First-principles data

TiN (space group Fm3̄m), unsupported 4.02-nm-thick nanosheet with (100) faces, made, 19 atomic layers by PBEsol on rescaled r²SCAN geometries → Fermi-level DOS per atom 0.401 states/(eV atom)
NiAl (space group Pm3̄m), antisite mixing between the sublattices, long-range order parameter 0.91, where 1 is ordered and 0 random by PBEsol → Fermi-level DOS per atom 0.41 states/(eV atom), per-atom energy increase over the pristine crystal 0.061 eV per atom
Al3Sc (space group Pm-3m), free-standing 3.07 nm thick (111) film, 13 atomic layers, with 3.5 N atoms/nm² adsorbed in an ordered layer on the top face by PBEsol on rescaled r²SCAN geometries → density of states at the Fermi energy per conductor atom 0.330 states/(eV atom)
IrAl (space group Pm3̄m), unsupported 2.33-nm-thick nanosheet with (110) faces, made, 11 atomic layers by PBEsol on rescaled r²SCAN geometries → Fermi-level DOS per atom 0.238 states/(eV atom)
Mo (space group Im3̄m), unsupported 0.73-nm-thick nanosheet with (111) faces, made, 8 atomic layers by PBEsol on rescaled r²SCAN geometries → Fermi-level DOS per atom 0.937 states/(eV atom)
Ir (space group Fm3̄m), unsupported 1.33-nm-thick nanosheet with (111) faces, made, 6 atomic layers by r2SCAN → Fermi-level DOS per atom 1.08 states/(eV atom)
W₂N (space group I4₁/amd), randomly distributed substitutional Si on W sites, 12.0 per 100 lattice sites, or 18% of the W sites by LDA on PBEsol geometries (remark: many defects may have changed form on relaxing; not fully relaxed) → Fermi-level DOS per atom 0.41 states/(eV atom)
Al₃Zr (space group I4/mmm), randomly distributed substitutional Zr on Al sites, D023 structure, 12.0 per 100 lattice sites, or 16% of the Al sites by r²SCAN on PBEsol geometries → Fermi-level DOS per atom 0.49 states/(eV atom)
Pt (space group Fm3̄m), unsupported 1.11-nm-thick nanosheet with (110) faces, made, 8 atomic layers by r²SCAN on rescaled PBEsol geometries → Fermi-level DOS per atom 2.08 states/(eV atom)
a-Ta₅₄C₃₆N₁₀, melt-quenched by r²SCAN on PBEsol geometries (remark: some light atoms bonded to each other; one sample is partly crystalline; a learned potential made the glass) → DOS(E_F) 0.33 states/(eV atom)
Ta (space group Im3̄m), unsupported 1.17-nm-thick nanosheet with (110) faces, made, 5 atomic layers, with 6.5 O atoms/nm² adsorbed in an ordered layer on the top face by PBEsol + non-self-consistent spin-orbit coupling on rescaled r²SCAN geometries → density of states at the Fermi energy per conductor atom 1.30 states/(eV atom)
Cr₃Si (space group Pm3̄n), randomly distributed substitutional Cr on Si sites, 6.2 per 100 lattice sites, or 25% of the Si sites by r²SCAN on PBEsol geometries → Fermi-level DOS per atom 0.75 states/(eV atom)
NiSi (space group Pnma), free-standing 1.17 nm thick (010) film, 7 atomic layers, with 3.5 O atoms/nm² adsorbed in an ordered layer on the top face by PBEsol on rescaled r²SCAN geometries → density of states at the Fermi energy per conductor atom 0.351 states/(eV atom)
Co (space group P63/mmc), free-standing 1.78 nm thick (0001) film, 9 atomic layers by RPBE on rescaled PBEsol geometries → Fermi-level DOS per atom 0.857 states/(eV atom)
CoAl (space group Pm3̄m), randomly located cobalt vacancy defects (V_Co), 2.8 per 100 lattice sites, or 6% of the Co sites by r²SCAN on PBEsol geometries → Fermi-level DOS per atom 0.27 states/(eV atom)
PtAl (space group P2₁3), freestanding [110]-oriented nanowire, 0.46 nm in diameter,, 8 atoms per repeat, as Al4Pt4 by PBEsol + non-self-consistent spin-orbit coupling on rescaled r²SCAN geometries (remark: partly reconstructed from the ideal cut) → N(E_F) (with broadening, E_F within the gap) 0.0600 states/(eV atom)
RuAl (space group Pm-3m), free-standing 1.05 nm thick (110) film, 5 atomic layers by RPBE on rescaled r²SCAN geometries (remark: functionals differ widely on its moments) → Fermi-level DOS per atom 1.04 states/(eV atom)
ZrN (space group Fm3̄m), unsupported 0.69-nm-thick nanosheet with (100) faces, made, 3 atomic layers by PBEsol on rescaled r²SCAN geometries → Fermi-level DOS per atom 0.336 states/(eV atom)
Ru (space group P63/mmc), free-standing 0.8 nm diameter [2-1-10] nanowire, 10 atoms per repeat by r2SCAN (remark: magnetic here, unlike the bulk, perhaps spuriously; functionals differ widely on its moments) → Fermi-level DOS per atom 1.08 states/(eV atom)
a-Al₂Lu, melt-quenched by r²SCAN on PBEsol geometries (remark: a learned potential made the glass) → DOS(E_F) 0.50 states/(eV atom), energy above the Fd-3m crystal 0.252 eV/atom
Nb (space group Im3̄m), unsupported 1.15-nm-thick nanosheet with (111) faces, made, 12 atomic layers by PBEsol + non-self-consistent spin-orbit coupling on rescaled r²SCAN geometries (remark: functionals differ widely on its moments) → Fermi-level DOS per atom 1.10 states/(eV atom)
Os (space group P6₃/mmc), freestanding [101̄0]-oriented nanowire, 0.95 nm in diameter,, 24 atoms per repeat by RPBE on rescaled r²SCAN geometries (remark: functionals differ widely on its moments) → Fermi-level DOS per atom 1.22 states/(eV atom)
CuAl₂ (space group I4/mcm), randomly located copper vacancy defects (V_Cu), 11.9 per 100 lattice sites, or 36% of the Cu sites by r²SCAN on PBEsol geometries (remark: a cell changed shape, which a film might not allow) → Fermi-level DOS per atom 0.38 states/(eV atom)
WSi2 (space group I4/mmm), free-standing 0.82 nm diameter [110] nanowire, 18 atoms per repeat, as W6Si12 by PBEsol on rescaled r²SCAN geometries (remark: partly reconstructed from the ideal cut) → Fermi-level DOS per atom 0.647 states/(eV atom)
RhAl (space group Pm3̄m), unsupported 0.63-nm-thick nanosheet with (110) faces, made, 3 atomic layers, with 8 F atoms/nm² adsorbed in an ordered layer on the top face by RPBE on rescaled r²SCAN geometries → density of states at the Fermi energy per conductor atom 0.357 states/(eV atom)
Rh (space group Fm3̄m), unsupported 0.44-nm-thick nanosheet with (111) faces, made, 2 atomic layers by PBEsol + non-self-consistent spin-orbit coupling on rescaled r²SCAN geometries (remark: the relaxation wasn't fully converged) → Fermi-level DOS per atom 1.71 states/(eV atom)
TaC (space group Fm3̄m), randomly distributed substitutional N on C sites, 2.9 per 100 lattice sites, or 6% of the C sites by PBEsol → Fermi-level DOS per atom 0.32 states/(eV atom)
TaN (space group P6̄m2), freestanding [21̄1̄0]-oriented nanowire, 0.61 nm in diameter,, 8 atoms per repeat, as Ta4N4 by r2SCAN (remark: magnetic here, unlike the bulk, perhaps spuriously) → Fermi-level DOS per atom 0.325 states/(eV atom)
a-Sc₈₀Al₂₀, melt-quenched by LDA on PBEsol geometries (remark: a learned potential made the glass) → DOS(E_F) 1.4 states/(eV atom)
CoSi2 (space group Fm-3m), free-standing 1.84 nm thick (111) film, 18 atomic layers, both faces Si-terminated and cut 0.77 Å above the next Co layer, with 8.2 F atoms/nm² adsorbed in an ordered layer on the top face by RPBE on rescaled r²SCAN geometries (remark: partly reconstructed from the ideal cut) → density of states at the Fermi energy per conductor atom 0.425 states/(eV atom)
W (space group Im3̄m), randomly distributed O interstitials, 6.0 per 100 lattice sites by PBEsol → Fermi-level DOS per atom 0.47 states/(eV atom)
Mo₂N (space group I4₁/amd), randomly distributed substitutional Si on Mo sites, 3.1 per 100 lattice sites, or 5% of the Mo sites by LDA on PBEsol geometries (remark: the perfect host distorts too; even the perfect host changes shape in PBEsol, so it may not keep this structure) → Fermi-level DOS per atom 0.57 states/(eV atom)